Simulation summary

We ran BLYP on Rb2AgAsF6 in Fm-3m (on the lattice of Rb2AgRuF6) and found that its calculated lowest direct bandgap is 3.251 eV.
When chalcopyrite ZnGeAs<sub>2</sub> (at 2 GPa) is calculated with HSE06, the calculated lowest direct bandgap is 1.217 eV. Experimentally, ZnGeAs2 (chalcopyrite, I-42d) at ambient pressure has a band gap of 1.16 eV.
We ran HSE06+D3 on C<sub>16</sub>H<sub>8</sub>F<sub>4</sub>I<sub>2</sub>N<sub>2</sub>O<sub>2</sub> in P-1 and found that its calculated lowest direct bandgap is 2.792 eV and its hole effective mass (harmonic mean over directions) is 1.607 m0.
We ran HSE06+D3(BJ) on Ti<sub>2</sub>PtS<sub>6</sub> in C2/m (at 6 GPa) and found that its calculated lowest direct bandgap is 0.385 eV.
When La<sub>4</sub>PtO<sub>8</sub> in Cmmm (at 1.5 GPa) is calculated with r2SCAN+D3(BJ)-ATM, the calculated lowest direct bandgap is 2.511 eV.
When HfSn5N8 in R-3m is calculated with HSE06, the calculated lowest direct bandgap is 1.825 eV.
When BaLaO<sub>6</sub>I in P312 is calculated with MN12-SX, the calculated lowest direct bandgap is 3.688 eV.
When MgZnHg<sub>4</sub>S<sub>2</sub>Se<sub>4</sub> in Cm (on the lattice of ZnCdHg4S2Se4) is calculated with HSE06, the calculated lowest direct bandgap is 0.971 eV.